Calculated properties

[r²SCAN+rVV10 with HSE06 band edges] ZrNI/BiTeI van der Waals heterostructure (remark: unreliable, as it has next to no gap; this method failed a lab check: barrier for holes): ΔEv (bottom layer relative to the top layer) = -0.924 eV
[r²SCAN] CaRhTeO6 (P312): √⟨u_c²⟩ of O at 298 K = 0.089 Å, rms displacement of O perpendicular to c at 298 K = 0.081 Å
[r²SCAN with spin–orbit coupling] V₅NiRu₆ (Immm): magnetocrystalline anisotropy energy per unit volume = 0.17 MJ/m³, E_MAE = 0.028 meV per magnetic atom
[r²SCAN] Ba₈PdPtAg₂ (P2/m): universal anisotropic index = 0.51
[r²SCAN+rVV10 and r²SCAN] SrMo2O5(SeO3)2 (P-1): polaron-renormalised hole mass = 10 m₀
[r²SCAN with spin–orbit coupling] Mn₃PdPt₄ (Cmmm): orbital moment μL of Pd for spins parallel to the a axis = 0.010 Bohr magnetons
[r²SCAN] TlPuSbO₆ (Cm): net magnetic moment μ = 0.22 μ_B/atom
[r²SCAN] BaPdIrO₆ (P312): modulus of the iridium nuclear quadrupole coupling e²Qq/h = 210 MHz, highest zero-field quadrupole resonance frequency of the Ir nuclei = 105 MHz
[r²SCAN] berlinite (AlPO4) (P3121), at 300 K: 90% quantile of the κL-weighted phonon frequency distribution = 270 cm-1
[r²SCAN] Cr4Rh3Ir2 (C2/m): ΔE_hull = 32 meV per atom
[r²SCAN+rVV10] Ni₂FeSe₆ (C2/m): maximum spin moment within an atomic sphere = 1.63 Bohr magnetons
[r²SCAN] La₂CuAu (Pmc2₁): modulus of the gold nuclear quadrupole coupling e²Qq/h = 334 MHz, highest zero-field quadrupole resonance frequency of the Au nuclei = 173 MHz
[r²SCAN] MoNi₂Ir (I4̄m2), 193Ir nuclear gamma resonance (NGR) spectrum: electric quadrupole splitting at the iridium nucleus = -0.71 mm/s, EFG tensor eigenvalue Vzz for Ir = -4.63 ×10²¹ V/m², EFG asymmetry parameter η at the Ir site = 0.00
[r²SCAN] Mg2RhIrO8 (Cmmm): Mg RMS displacement per axis at 298 K = 0.073 Å, Rh RMS displacement per axis at 298 K = 0.055 Å, Ir RMS displacement per axis at 298 K = 0.053 Å, O RMS displacement per axis at 298 K = 0.076 Å
[r²SCAN] La₈In₂Ga (Immm): modulus of the gallium nuclear quadrupole coupling e²Qq/h = 22.2 MHz, highest zero-field quadrupole resonance frequency of the Ga nuclei = 11.9 MHz
[r²SCAN+rVV10] HgInSeCl (P3m1): EFG tensor eigenvalue Vzz for Hg = -0.98 ×10²¹ V/m², EFG asymmetry parameter η at the Hg site = 0.00, modulus of the mercury nuclear quadrupole coupling e²Qq/h = 9.14 MHz, highest zero-field quadrupole resonance frequency of the Hg nuclei = 4.57 MHz
[r²SCAN] Zn/AlGaAs₂(001) interface: interfacial energy = 0.48 J/m^2
[r²SCAN with spin–orbit coupling] LaMn₂Al₂C (P4/mmm): m_orb(Mn) for M ∥ c = 0.004 Bohr magnetons, m_orb(Al) for M ∥ c = -0.005 Bohr magnetons, orbital moment μL of Mn for spins parallel to the a axis = 0.011 Bohr magnetons, orbital moment μL of Al for spins parallel to the a axis = -0.001 Bohr magnetons
[r²SCAN with spin–orbit coupling] CoRu4Al5 (P4/mmm): magnetocrystalline anisotropy energy per unit volume = 0.061 MJ/m³, E_MAE = 0.049 meV per magnetic atom
[r²SCAN] Pt₅AuZn₄ (P4/mmm): EFG tensor eigenvalue Vzz for Au = -2.02 ×10²¹ V/m², EFG asymmetry parameter η at the Au site = 0.00, modulus of the gold nuclear quadrupole coupling e²Qq/h = 26.8 MHz, highest zero-field quadrupole resonance frequency of the Au nuclei = 13.4 MHz
[r²SCAN with HSE06 band edges] Nb₂MoO₈ (P1), Cl on the O site, site 1a at 1.0 0.55 0.0, in the growth that favours it most (remark: further charges may be stable): formation energy (EF = Eg/2) = 0.66 eV
[HSE06] baddeleyite-type HfO₂, Ba on the Hf site neighboring C on the O site (remark: Ba_Hf–C_O(-1) is lower with its parts further apart): binding energy of the complex ((Ba(Hf)-C(O))⁻¹ from Ba(Hf)⁻² + C(O)⁺¹, positive = bound) = 1.95 eV
[r²SCAN] Li₄InOsO₆ (C2), 189Os nuclear gamma resonance (NGR) spectrum: quadrupolar coupling constant at the Os nucleus = -1.52 mm/s, EFG tensor eigenvalue Vzz for Os = -2.14 ×10²¹ V/m², EFG asymmetry parameter η at the Os site = 0.35
[HSE06 with spin–orbit coupling] Sr6TiO8 (Fm-3m), holes: Seebeck coefficient α for a doping density of 1e+18/cm³ at 600 K = 817 μV K⁻¹, Seebeck coefficient α for a doping density of 1e+19/cm³ at 600 K = 618 μV K⁻¹, Seebeck coefficient α for a doping density of 1e+20/cm³ at 600 K = 420 μV K⁻¹, Seebeck coefficient α for a doping density of 1e+21/cm³ at 600 K = 223 μV K⁻¹
[HSE06 with spin–orbit coupling] HfFeIrAl (F4̄3m), holes: Seebeck coefficient α for a doping density of 1e+18/cm³ at 900 K = 596 μV K⁻¹, Seebeck coefficient α for a doping density of 1e+19/cm³ at 900 K = 401 μV K⁻¹, Seebeck coefficient α for a doping density of 1e+20/cm³ at 900 K = 215 μV K⁻¹, Seebeck coefficient α for a doping density of 1e+21/cm³ at 900 K = 101 μV K⁻¹
[r²SCAN with HSE06's shift] amorphous Ge₂₀Si₁₄Sb₂₀Te₄₆ (remark: a learned potential made the glass; this method failed a lab check: Tauc gap, between like materials): calculated Tauc gap = 0.682 eV
[r²SCAN with spin–orbit coupling] ordered Co₃Ge₀.₅Si₀.₅ (P4/mmm): magnetocrystalline anisotropy energy per unit volume = -0.52 MJ/m³, E_MAE = -0.049 meV per magnetic atom
[r²SCAN with HSE06 band edges] BaZrN2 (P4/nmm), interstitial Zr (remark: further charges may be stable): (0/+1) CTL above the VBM = 2.06 eV
[r²SCAN+rVV10] Rb₃Ce₃USe₈ (R3̄m): per-atom electron population of the occupied U(5f) states = 2.8, band center ε_5f − E_VBM of occupied U states = -1.16 eV, per-atom electron population of the occupied Se(4p) states = 4.7, band center ε_4p − E_VBM of occupied Se states = -2.67 eV
[r²SCAN with HSE06 band edges] ZnC2O4 (P21/c), Cl on O's site, site 4e at 0.2 0.2 0.82, in the growth that favours it most: defect formation energy at the valence band maximum (q = +1) = -0.31 eV
[r²SCAN+rVV10] Y5Te2 (C2/c): plasma energy ħω_p = 1.38 eV, rms Fermi velocity ⟨v_F²⟩^(1/2) = 1.75 ×10⁵ m/s, resistivity–mean free path product (ρλ) = 48.1 ×10⁻¹⁶ Ω m², minimum plasma frequency = 1.15 eV, maximum plasma energy ħω_p = 1.56 eV, product of resistivity and electron mean free path along the most favourable axis = 38.2 ×10⁻¹⁶ Ω m²
[r²SCAN with spin–orbit coupling] V2Ni9As (P4/mmm): m_orb(As) for M ∥ c = 0.000 Bohr magnetons, orbital moment μL of As for spins parallel to the a axis = 0.003 Bohr magnetons